Calculated properties

amorphous InGaZnO4 with a low mass density of 5.24 g cm⁻³, O atom (bonded to 1 In and 2 Ga; 3.45 Å from the defect) at an O vacancy holding one H (charge +1; as H on metal; the missing O was bonded to 2 Ga and 1 Zn; nearest metals Ga at 1.8 Å, Ga at 2.1 Å, Zn at 2.7 Å, In at 3.6 Å and In at 3.9 Å) / HSE06 on r²SCAN geometries (remark: such values missed their lab check; a learned potential made the glass) / C_Q (e²qQ/h) of ¹⁷O 3.06 MHz